Calculated properties

Ba<sub>2</sub>SiS<sub>4</sub> (space group P2<sub>1</sub>/c) was studied in r²SCAN+rVV10, where its mean Bader charge (Ba) equals 1.51 e, its mean Bader charge (Si) equals 2.69 e and its mean Bader charge (S) equals -1.43 e.